Compound  Space group  System  Method  Remark  Energy of substitution [eV]
wurtz-kesterite Cu2ZnSiS4  -  Ge atom occupying a Si lattice site, site fraction 1/4  r2SCAN+D3(BJ)  doubtful: it includes the strain energy of another functional's geometry  1.0
Sr2CaRuO6  P21/c  Bi substituting for Ru, 1 in 4  r2SCAN+D3(BJ)  doubtful: it includes the strain energy of another functional's geometry  1.0
Cs2NaWF6  Fm-3m  Ba atom occupying a Cs lattice site, site fraction 1/6  DFT (r2SCAN)  -  -0.9
Si2GeSn  I212121  Pb substituting for Si (next to 2 Ge and 2 Si), 1 in 16  MS1  doubtful: it includes the strain energy of another functional's geometry  0.7
chalcopyrite CdGeP2  -  vanadium atom occupying a Ge lattice site, site fraction 1/8  DFT (PBEsol)  -  0.4
Ta5NbN3  R3  Sb atom occupying a Ta lattice site (site 3 of 3), site fraction 1/20  hybrid DFT (HSE06)  -  3.6
W2Mo4C5Si  P3m1  Sn atom occupying a Si lattice site, site fraction 1/4  r2SCAN+SOC  doubtful: it includes the strain energy of another functional's geometry  2.2
MgHfN2  I41/amd  Zn atom occupying a Mg lattice site, site fraction 1/8  PET-OMat-S (machine-learned potential)  -  2.2